{"compound": "transition state in the aqueous cleavage of the Y-O bond of Y(OH)2(H2O)-OSi(OH)3 (a cluster model of a silicate of Y) by acid hydrolysis with H3O⁺", "system": "3 further explicit waters, etchant at 1 mol/L, hydrolysis; at this point: Y-O breaks", "method": "B3LYP-D4/C-PCM", "interatomic distance r(Y-O) for the bond to the departing group [angstrom]": 3.152, "absolute value of the imaginary frequency [cm^-1]": 92}
{"compound": "second TS in the aqueous Y-O bond-breaking reaction between H3PO4 and the Y(OH)2(H2O)-OY(OH)2(H2O) cluster model of Y2O3", "system": "3 further explicit waters, etchant at 1 mol/L, a path on which the metal first binds the new group; at this point: H transfer", "method": "B3LYP-D4/C-PCM", "interatomic distance r(Y-O) for the bond to the departing group [angstrom]": 2.258, "absolute value of the imaginary frequency [cm^-1]": 802}
{"compound": "transition state in the aqueous cleavage of the Y-O bond of Y(OH)2(H2O)-OY(OH)2(H2O) (a cluster model of Y2O3) by acid hydrolysis with H3O⁺", "system": "3 further explicit waters, etchant at 1 mol/L, hydrolysis; at this point: Y-O breaks", "method": "B3LYP-D4/C-PCM", "interatomic distance r(Y-O) for the bond to the departing group [angstrom]": 3.248, "absolute value of the imaginary frequency [cm^-1]": 120}
{"compound": "first intermediate in the aqueous cleavage of the Y-O bond of YCl2(H2O)-OY(OH)2(H2O) (a cluster model of Y2O3) by H2O2 (keeping its O-O bond)", "system": "3 further explicit waters, etchant at 1 mol/L, a path on which the metal first binds the new group; at this point: with the bond whole and a new group other than water on the metal", "method": "B3LYP-D4/C-PCM", "interatomic distance r(Y-O) for the bond to the departing group [angstrom]": 2.261}